Calculations on Ni9FeMn2 [P-3m1] with PET-OMat-S (machine-learned potential) yield a ΔHf of -0.12 eV per atom.
With mBEEF, we obtain for PbSr3S4 [P4/mmm] a ΔHf of -1.96 eV per atom.